Formula	Space group	Case	Theory	Remark	Result
AlN(0001) with three NH₂ and one NH₃ per four outermost Al atoms, one on each	-	surface N atom (bonded to H, N and Al; accepting 2 H bonds from N, donating an H bond to N; level with the adsorbate-free surface's top heavy atom) beside reacted XeF2 (split into Xe (with no bond to the surface), F (with no bond to the surface) and F (on Al)), at a coverage of 1.00/nm²	PBEsol ΔSCF on r2SCAN+rVV10 geometries	its lab check passed, but had no case like this; the slab has an unscreened polarization field; the slab's own field lowers the top's lines by roughly 0.55 eV against the substrate's; other products may be lower	core-level N 1s binding energy (from the vacuum level of the adsorbate-free surface, calibrated to one measured line) 402.24 eV; core-level N 1s binding-energy shift (relative to the substrate's own line) 1.40 eV
aqueous conversion of [In(HS)(H2O)5]²⁺ (distorted octahedral, singlet) to [In(HS)(H2O)6]²⁺ (pentagonal bipyramidal, singlet)	-	balanced by liquid water; ligand, in any protonation state: sulfide	LC-ωPBE-D3(BJ)/SMD//B3LYP-D4 with no outer waters	not checked against measurements	standard Gibbs energy change at 25 °C 23.6 kJ/mol
a-Zn₂SiO₄	-	reaction Si-O + H2O → Si-OH + H-O of one molecule with one Si-O bond, mean of representative bonds, n = 3	rev-vdW-DF2 on r2SCAN+rVV10 geometries	the same calculation in r2SCAN+rVV10 missed its lab check on reaction energies; a learned potential made the glass; the search is unsure in glasses with a metal; at some sites the attacked bond doesn't fully break; at some sites it includes a lasting rearrangement of the glass	reaction energy (from the free gas and the empty glass, negative if favourable) 0.64 eV
sphalerite-structure Al₀.₈₃Sc₀.₁₇N:Gd (16.7 at.% of cations)	-	zero external stress, random alloy modelled by one Al₃₂Sc₈Gd₈N₄₈ SQS	GGA-PBEsol	not checked against measurements	energy relative to the wurtzite phase 92.9 meV per formula unit
gaseous ZnCl(dmp)	-	name: chloro(3-dimethylaminopropyl)zinc	ωB97M-V without VV10//ωB97X-D3(BJ)	not checked against measurements	mean static electronic polarizability 16.0 Å³
reaction Ir(MeCp)(chd)* + O* → Ir(chd)* + cyclo[C(CH3)(O)CHCHCHCH]* on Ir(111)	-	chd: 1,3-cyclohexadiene	RPBE//rev-vdW-DF2	the path may rise further; only an estimate, as no saddle converged	activation barrier from the separately adsorbed reactants 0.90 eV
the reaction Ru(EtCp)(dmpd)* → Ru(dmpd)* + (EtCp)* on Ru(0001) precovered with 0.6 dmpd per nm²	-	1.59 nm² cell, dmpd: 2,4-dimethylpentadienyl	RPBE//rev-vdW-DF2	DFT didn't follow the whole path; the saddle is mainly another motion than the bond's breaking; the reactant is unbound in this method, so this means little	activation barrier from the adsorbed reactant 1.48 eV
InP	F-43m	Sb on P's site at the coherent twin boundary on (111), a rotation twin, charge 0, relative to its site in the bulk	r2SCAN (VASP)	not checked against measurements	site energy (1.3 Å from the fault's middle towards the cation face, in hexagonal stacking) -0.004 eV; site energy (2.1 Å from the fault's middle towards the anion face, in cubic stacking) -0.001 eV; site energy (4.7 Å from the fault's middle towards the cation face, in cubic stacking) -0.001 eV; site energy (5.6 Å from the fault's middle towards the anion face, in cubic stacking) 0.000 eV
near-interface N dangling bond back-bonded to three Ga for SiO₂ on polar GaN faces	-	0.8 Å into the GaN from interface 2, the N face, (000-1), of GaN against SiO2, total charge 0, reaction: N• + H2 → N-H + H	HSE	one path at one site in one model; the reactants have a lower arrangement; not checked against measurements	forward barrier 0.05 eV; reaction energy (final less initial state) -0.71 eV
Ru2Si	Pnma	free-standing 0.45 nm diameter [010] nanowire, 5 atoms per repeat, as Ru3Si2	RPBE on rescaled r2SCAN geometries	-	density of states at the Fermi level 0.485 states/(eV atom)
gallium antimonide (GaSb)	-	Tiᵢ center, μi = μi(pure element) for every species	r2SCAN+rVV10 with HSE06 band edges	an unsure finite-size correction; a lower state may be missing; not checked against measurements	formation energy with Fermi level in mid gap 1.07 eV; most stable charge with Fermi level in mid gap 1 e
a rearranged form of amorphous Al2O3 with OH, after adsorbing 3.6 HF per nm²	-	1.11 nm² cell	HSE06//r2SCAN+rVV10	a rebuilt layer, which a real surface needn't reach; one patch of a glass that a learned potential made	shift of the vacuum level from the unmodified surface (against the potential deep in the slab) 0.22 eV